DFT results

r²SCAN predicts that rhombohedral PbGePAs in No. 160 (remark: doubtful: it includes the strain energy of another functional's geometry) has an E_f of 0.16 eV/atom.
PBE gives Y2O3 in P21/m an E_f of -3.49 eV/atom. Measurements on Y2O3 (Ia-3) find a formation enthalpy of -1900 kJ/mol (298 K).
PET-MAD-S 1.6 (machine-learned potential) predicts that orthorhombic Ti4CN3 in No. 47 has an E_f of -1.79 eV/atom.
PBEsol predicts that cubic potassium hexachlorostannate(IV) has an E_f of -1.53 eV/atom. Experimentally, it has a formation enthalpy of -1482 kJ/mol (cubic).
SevenNet-l3i5 (machine-learned potential) gives rhombohedral ScYO3 in No. 161 an E_f of -3.52 eV/atom.
PBEsol predicts that GaAl2Sb3 in Cc has an E_f of -0.11 eV/atom.
PET-OMAD-S (machine-learned potential) predicts that monoclinic AgB3P3 in No. 6 has an E_f of 0.21 eV/atom.
PET-OMat-S (machine-learned potential) gives tetragonal ordered Sn0.5Ge2.5Pb2 in No. 82 an E_f of 0.21 eV/atom.